Simulation summary

| Crystal | Space group | Functional | Remark | Result |
|---|---|---|---|---|
| ordered Y2BiSb0.5As0.5 | P2/m | r²SCAN+rVV10 | - | formation energy -1.4 eV atom⁻¹ |
| LiPbMoF6 | P-31c | r²SCAN+U | - | formation energy -2.8 eV atom⁻¹ |
| SrFe(PO4)2 | P-1 | r²SCAN+U | - | electron effective mass 11.00 mₑ |
| Tl3TmBi2Te6 | C2/m | r²SCAN+rVV10 | 4f levels left out | convex hull distance ΔE_hull 5 meV atom⁻¹; calculated density 7.92 g/cm^3; spin-orbit-corrected formation energy per atom -0.565 eV atom⁻¹ |
| La2Rh3IrGe4 | P-4m2 | r2SCAN | - | N(EF) 0.58 per eV per atom |
| EuYSi4N7 | P6_3mc | r2SCAN | - | magnetic moment 0.5 μ_B/atom |
| Cs3Y2ScS6 | C2/m | r²SCAN+rVV10 shifted to the HSE06 gap | - | refractive index along c* at a wavelength of 589 nm 2.27; index of refraction along a at a wavelength of 589 nm 2.34; n (E ∥ b, λ = 589 nm) 2.34 |
| thiospinel CuFeCr4S8 | - | r2SCAN | - | bandgap pressure coefficient αP -18.3 meV/GPa; theoretical bandgap volume deformation potential αV 1.74 eV; theoretical volume deformation potential of the minimum direct band gap 0.71 eV; fractional change in magnetic moment per fractional change in volume 0.52; bulk modulus of elasticity 95.0 GPa |
| GeSiTe3 | P-31m | HSE06 | - | theoretical energy gap including spin-orbit interaction 0.00 eV |
| Fe5Rh4Ir | P4/mmm | r2SCAN | - | optical reflectivity R at 450 nm 57 %; optical reflectivity R at 550 nm 53 %; optical reflectivity R at 633 nm 55 %; optical reflectivity R at 650 nm 56 % |
| Mg2MnNb2O8 | C2/c | r²SCAN+U | - | magnetic moment 0.0 μ_B/atom |
| HfZrIrPd | F-43m | r2SCAN | - | 4d orbital population per Pd atom (occupied states) 9.2; DOS-weighted average of E − EF over occupied Pd 4d states -4.01 eV |
| Na3Cr2TiS6 | C2/m | r2SCAN | - | b-axis hole effective mass 2.8 mₑ; hole effective mass at 3 degrees from the crystallographic a direction 45 mₑ |
| NaAmP2S6 | P-1 | r2SCAN | - | convex hull distance ΔE_hull 0.0 meV atom⁻¹; crystal binding energy relative to isolated atoms 3.76 eV atom⁻¹; calculated density 3.66 g/cm^3; spin-orbit-corrected formation energy per atom -0.989 eV atom⁻¹ |
| CoNi2Pd | P4/mmm | r2SCAN | - | Co 3d contribution to N(EF) in states per eV per Co atom 0.83; Ni 3d contribution to N(EF) in states per eV per Ni atom 0.91; Pd 4d contribution to N(EF) in states per eV per Pd atom 0.51 |
| full-Heusler Ru2VGe | - | r²SCAN + SOC | - | orbital moment μL of Ru for spins parallel to the a axis 0.008 Bohr magnetons; orbital moment μL of V for spins parallel to the a axis -0.009 Bohr magnetons |
| KPH2Cl8 | P-1 | r²SCAN+rVV10 | - | DOS effective mass md* of the conduction band 4.0 mₑ; effective conduction band density of states (300 K) 2e+20 cm⁻³; ΔE to next CB 3.28 eV; mh* 5.2 mₑ; hole DOS mass mdh 7.7 mₑ; effective density of states in the valence band at 300 K 5.4e+20 cm⁻³ |
| BiIn3Te2 | I4/mmm | r²SCAN+rVV10 | - | interband imaginary permittivity ε″ at 0.5 eV 20; interband imaginary permittivity ε″ at 0.75 eV 23; interband imaginary permittivity ε″ at 1 eV 21; interband imaginary permittivity ε″ at 1.25 eV 16; interband imaginary permittivity ε″ at 1.5 eV 17; interband imaginary permittivity ε″ at 2 eV 22 |
| rhombohedral Lu6UO12 | - | r2SCAN | - | stiffness matrix element C15 8.2 GPa |
| Rb2PbMgF6 | Fm-3m | r2SCAN | - | 4p orbital population per Rb atom (occupied states) 6.0; VBM-referenced center of mass of the occupied Rb 4p partial DOS -8.76 eV; 6s orbital population per Pb atom (occupied states) 1.9; VBM-referenced center of mass of the occupied Pb 6s partial DOS -4.29 eV; 6p orbital population per Pb atom (occupied states) 0.7; VBM-referenced center of mass of the occupied Pb 6p partial DOS -3.55 eV |
| Ca2NpVO6 | P2_1/c | r²SCAN shifted to the HSE06 gap | - | RI at 589 nm (along c) 3.03; n (E ∥ b, λ = 589 nm) 3.06; refractive index at 589 nm normal to the bc plane 3.16 |
| PdPt2 | I4/mmm | r2SCAN | - | interband imaginary permittivity ε″ at 0.5 eV 98; interband imaginary permittivity ε″ at 0.75 eV 64; interband imaginary permittivity ε″ at 1 eV 47; interband imaginary permittivity ε″ at 1.25 eV 38; interband imaginary permittivity ε″ at 1.5 eV 31; interband imaginary permittivity ε″ at 2 eV 20 |
| Au3ZnGa2 | Pmmn | r2SCAN | - | formation energy -0.2 eV atom⁻¹ |
| Sr3Au4Zn2Al2 | P-3m1 | r2SCAN | - | real part of the dielectric constant at a wavelength of 633 nm -6.6; absorptive part ε2 of the complex permittivity for 633 nm light 14 |